According to r²SCAN, Pd5Au2Zn (I4/mmm) has a shear modulus of 50.1 GPa, a Young's modulus E of 137 GPa, a Poisson's ratio (μ) of 0.37, a ρ of 13.4 g/cc, a bulk modulus B of 173 GPa and an A^U of 0.94.
According to r2SCAN+rVV10, Ba₂CuAs₂ (C2/m) has a 400–700 nm absorption cross section per volume of a sphere in water in the small-particle limit of 12 μm²/μm³ and a 700–1350 nm absorption cross section per volume of a sphere in water in the small-particle limit of 2.0 μm²/μm³.